Simulation summary

ordered CdSe₀.₅Te₀.₅ (P3m1, no. 156) by GGA-PBE → theoretical direct band gap 0.248 eV
Ge2Y2Te5 (P-3m1), +1.5% biaxial strain in the (0001) plane by GLLB-SC → theoretical direct band gap 1.373 eV
AlAs₃In₂ (I4̄m2, no. 119), -3.6% biaxial strain in the (110) plane, other dimensions held by GGA-PBE → theoretical direct band gap 0.452 eV
KO₄ScSi (P6₃, no. 173) by LDA → theoretical direct band gap 4.161 eV
ordered Sc₀.₆In₀.₄N (I4/mmm, no. 139) by HSE06+D3(BJ)-ATM → theoretical direct band gap 1.447 eV
wurtzite MgTe (P63mc), +0.8% uniaxial strain along [0001] by HSE06@PBE → theoretical direct band gap 3.100 eV [lab value: unstrained MgTe (β, wurtzite, P63mc): band gap 3.49 eV (direct)]
CsRbZrF6 (P-3m1), -0.75% uniaxial strain along [1-100] by HSE06@PBE → theoretical direct band gap 9.570 eV
cubic perovskite O₃SrTi, +3% uniaxial strain along [111], other dimensions held by rSCAN → theoretical direct band gap 2.378 eV [lab value: unstrained O3SrTi (cubic perovskite, Pm-3m): smallest direct gap 3.75 eV (Γ-Γ)]
4H-S₂Sn by RPBE+D3 → theoretical direct band gap 1.541 eV [lab value: S2Sn (CdI2 type, P-3m1): smallest direct gap 2.88 eV (single crystal, forbidden direct transitions, optical absorption)]
HfSi5N8 (I-4) by GGA-PBEsol → theoretical direct band gap 3.313 eV
LaRbS₂ (R3̄m, no. 166) by HSE06@PBE → theoretical direct band gap 3.820 eV
Al₂GaIn₃N₆ (P3m1, no. 156) by HSE06@PBE → theoretical direct band gap 1.226 eV
ordered Hg₀.₁₂₅Zn₀.₈₇₅Te (Pm, no. 6) by HSE06@PBE → theoretical direct band gap 1.626 eV
O₂TeY₂ (I4/mmm, no. 139), -1% biaxial strain in the (001) plane by GGA-PBEsol → theoretical direct band gap 2.255 eV
ordered Sn₀.₅Si₀.₅O₂ (F4̄3m, no. 216) by HSE06 → theoretical direct band gap 4.848 eV
I₆NaPb₂Rb (P4/mmm, no. 123) by r2SCAN+rVV10 → theoretical direct band gap 1.363 eV